Calculated properties

Calculations on HgP (R-3m) (gap: own, wavelength: 589, thickness: 500) with r2SCAN with independent particles and r2SCANh's gap yield a spread of the onset of absorption between polarisations of 0.00 eV, an absorption coefficient at 589 nm of 54.76 per μm, a limiting solar efficiency of a film 500 nm thick of 14.0 % and an electronic permittivity by independent particles of 18.20.
With r2SCAN with independent particles and HSE06's gap, we obtain for Y₂O₂Te (I4/mmm) a spread of the onset of absorption between polarisations of 0.53 eV, an electronic permittivity by independent particles of 6.27, a limiting solar efficiency of a film 500 nm thick of 1.9 % and an absorption coefficient at 589 nm of 0.00 per μm.
Calculations on wolframite-type MnMoO4 (P2/c) (gap: HSE06, wavelength: 365, thickness: 500) with r2SCAN+U with independent particles and HSE06's gap yield a spread of the onset of absorption between polarisations of 0.14 eV, an absorption coefficient at 365 nm of 30.83 per μm, a limiting solar efficiency of a film 500 nm thick of 8.4 % and an electronic permittivity by independent particles of 6.17.
Calculations on VTi₂O₅ (C2/c) (gap: HSE06, wavelength: 589, thickness: 30) with r2SCAN+U with independent particles and HSE06's gap yield a spread of the onset of absorption between polarisations of 0.13 eV, an absorption coefficient at 589 nm of 29.21 per μm, a limiting solar efficiency of a film 30 nm thick of 19.72 % and an electronic permittivity by independent particles of 8.29.